A surface Zr atom (bonded to 6 O, and to Cl of the adsorbate; 1.3 Å below the adsorbate-free surface's top heavy atom; one of 4 alike) beside reacted PCl3 (split into Cl2P (on O and Zr) and Cl (on Zr)) on ZrO₂(-111) (monoclinic, clean surface) (areal coverage of 0.75 per square nanometer) was studied in HSE06 ΔSCF on r²SCAN+rVV10 geometries (remark: its lab check passed, but had no case like this; its calibration, in a metal, may not carry over; other products may be lower; less sure for a transition metal in a compound), where its core-level Zr 3d5/2 binding energy (from the vacuum level of the adsorbate-free surface, calibrated to one measured line) equals 186.85 eV.